Calculated properties

[optB88-vdW//rev-vdW-DF2] AlCl adsorbed on Al-terminated Al3Ti(110) (remark: the same calculation in rev-vdW-DF2 missed its lab check on binding energies): ΔG_ads (harmonic approximation, 200 °C, 10 Pa) = -0.82 eV, ΔG_ads (harmonic approximation, 300 °C, 10 Pa) = -0.59 eV, ΔG_ads (harmonic approximation, 400 °C, 10 Pa) = -0.37 eV
[optB88-vdW//rev-vdW-DF2] NHCHCHNH on the Al/Ni-terminated (110) surface of NiAl (remark: the same calculation in rev-vdW-DF2 missed its lab check on binding energies): ΔG_ads (harmonic approximation, 200 °C, 10 Pa) = -0.77 eV, ΔG_ads (harmonic approximation, 300 °C, 10 Pa) = -0.47 eV, ΔG_ads (harmonic approximation, 400 °C, 10 Pa) = -0.17 eV
[r2SCAN+rVV10//rev-vdW-DF2] RuF5 adsorbed on Ru(0001) (remark: the same calculation in rev-vdW-DF2 missed its lab check on binding energies): ΔG_ads (harmonic approximation, 200 °C, 10 Pa) = -3.49 eV, ΔG_ads (harmonic approximation, 300 °C, 10 Pa) = -3.20 eV, ΔG_ads (harmonic approximation, 400 °C, 10 Pa) = -2.92 eV
[r2SCAN+rVV10//rev-vdW-DF2] adsorbed SiH₃OC(CH₃)(CHC(CH₃)(O)) on Rh(211) (remark: the same calculation in rev-vdW-DF2 missed its lab check on binding energies; a lower, chelated state may have been missed; the slab's lower magnetic state isn't used): ΔG_ads (harmonic approximation, 200 °C, 10 Pa) = -1.40 eV, ΔG_ads (harmonic approximation, 300 °C, 10 Pa) = -1.11 eV, ΔG_ads (harmonic approximation, 400 °C, 10 Pa) = -0.81 eV
[RPBE//rev-vdW-DF2] MoF₅ on Mo(110) (remark: the same calculation in rev-vdW-DF2 missed its lab check on binding energies; some starts fell apart, so it may be short-lived): ΔG_ads (harmonic approximation, 200 °C, 10 Pa) = -1.16 eV, ΔG_ads (harmonic approximation, 300 °C, 10 Pa) = -0.86 eV, ΔG_ads (harmonic approximation, 400 °C, 10 Pa) = -0.57 eV
[RPBE//rev-vdW-DF2] CH₂NH on the Ni/Si-terminated NiSi(010) surface (b < a < c setting) (remark: the same calculation in rev-vdW-DF2 missed its lab check on binding energies): ΔG_ads (harmonic approximation, 200 °C, 10 Pa) = -0.33 eV, ΔG_ads (harmonic approximation, 300 °C, 10 Pa) = -0.05 eV, ΔG_ads (harmonic approximation, 400 °C, 10 Pa) = 0.22 eV
[RPBE//rev-vdW-DF2] IrF₆ on Ir(111) (remark: the same calculation in rev-vdW-DF2 missed its lab check on binding energies): ΔG_ads (harmonic approximation, 200 °C, 10 Pa) = 0.01 eV, ΔG_ads (harmonic approximation, 300 °C, 10 Pa) = 0.25 eV, ΔG_ads (harmonic approximation, 400 °C, 10 Pa) = 0.49 eV
[rev-vdW-DF2] SiF₃I surface species on C54-TiSi₂(131) with Si and Ti in the outermost layer (axis lengths a < b < c) (remark: this method missed its lab check on binding energies): ΔG_ads (harmonic approximation, 200 °C, 10 Pa) = 0.36 eV, ΔG_ads (harmonic approximation, 300 °C, 10 Pa) = 0.60 eV, ΔG_ads (harmonic approximation, 400 °C, 10 Pa) = 0.84 eV
[RPBE//rev-vdW-DF2] Cl(ads) on Cu(111) (remark: the same calculation in rev-vdW-DF2 missed its lab check on binding energies): ΔG_ads (harmonic approximation, 200 °C, 10 Pa) = -1.84 eV, ΔG_ads (harmonic approximation, 300 °C, 10 Pa) = -1.63 eV, ΔG_ads (harmonic approximation, 400 °C, 10 Pa) = -1.43 eV
[optB88-vdW//rev-vdW-DF2] Al(CH₃)₂F on the Al/Co-terminated (110) surface of CoAl (remark: the same calculation in rev-vdW-DF2 missed its lab check on binding energies; some starts fell apart, so it may be short-lived): ΔG_ads (harmonic approximation, 200 °C, 10 Pa) = -0.01 eV, ΔG_ads (harmonic approximation, 300 °C, 10 Pa) = 0.25 eV, ΔG_ads (harmonic approximation, 400 °C, 10 Pa) = 0.52 eV
[r2SCAN+rVV10//rev-vdW-DF2] SiHI₃ on Si-terminated CoSi₂(111) (remark: the same calculation in rev-vdW-DF2 missed its lab check on binding energies): ΔG_ads (harmonic approximation, 200 °C, 10 Pa) = 0.69 eV, ΔG_ads (harmonic approximation, 300 °C, 10 Pa) = 0.96 eV, ΔG_ads (harmonic approximation, 400 °C, 10 Pa) = 1.22 eV
[rev-vdW-DF2] SiH₃F on Si-terminated Mo₅Si₃(110) (remark: this method missed its lab check on binding energies): ΔG_ads (harmonic approximation, 200 °C, 10 Pa) = -0.05 eV, ΔG_ads (harmonic approximation, 300 °C, 10 Pa) = 0.20 eV, ΔG_ads (harmonic approximation, 400 °C, 10 Pa) = 0.44 eV
[RPBE//rev-vdW-DF2] SiI₂ on Si-terminated NbSi₂(10-12) (remark: the same calculation in rev-vdW-DF2 missed its lab check on binding energies; the surface itself rearranges; some starts fell apart, so it may be short-lived): ΔG_ads (harmonic approximation, 200 °C, 10 Pa) = -0.10 eV, ΔG_ads (harmonic approximation, 300 °C, 10 Pa) = 0.17 eV, ΔG_ads (harmonic approximation, 400 °C, 10 Pa) = 0.43 eV
[rev-vdW-DF2] Si₃H₈ on Si-terminated RhSi(011) in the MnP structure, indexed with b < a < c (remark: this method missed its lab check on binding energies; some starts fell apart, so it may be short-lived): ΔG_ads (harmonic approximation, 200 °C, 10 Pa) = 0.30 eV, ΔG_ads (harmonic approximation, 300 °C, 10 Pa) = 0.61 eV, ΔG_ads (harmonic approximation, 400 °C, 10 Pa) = 0.91 eV
[rev-vdW-DF2] SiH3Cl adsorbed on W(110) (remark: this method missed its lab check on binding energies; some starts fell apart, so it may be short-lived): ΔG_ads (harmonic approximation, 200 °C, 10 Pa) = -1.54 eV, ΔG_ads (harmonic approximation, 300 °C, 10 Pa) = -1.29 eV, ΔG_ads (harmonic approximation, 400 °C, 10 Pa) = -1.04 eV
[rev-vdW-DF2] cyclo[CH2CH2CH2CH2CH2] adsorbed on N/Ti-terminated TiN(100) (remark: this method missed its lab check on binding energies): ΔG_ads (harmonic approximation, 200 °C, 10 Pa) = 0.70 eV, ΔG_ads (harmonic approximation, 300 °C, 10 Pa) = 0.94 eV, ΔG_ads (harmonic approximation, 400 °C, 10 Pa) = 1.17 eV